Crystal	Theory	Long-time d-shell moment in the paramagnet (maximum over sites) [μB]	Largest instantaneous d-electron local moment [μB]	Effective mass enhancement
zinc-blende CoN	PBEsol+DMFT	0.281	1.642	1.456